First-principles data

We ran rev-vdW-DF2 on the reaction Ru(MeCp)2* → Ru(MeCp)* + (MeCp)* on Ru(0001) precovered with 1.3 (MeCp) per nm² (1.59 nm² cell) (remark: DFT didn't follow the whole path) and found that its transition-state Ru–C bond length for the bond being broken is 2.21 Å, its ν‡ (magnitude of the imaginary frequency, fixed slab) is 108 cm⁻¹, its q<sub>Bader</sub>(ads) at the TS is -0.31 e and its ZPVE correction to the forward barrier height is -0.10 eV.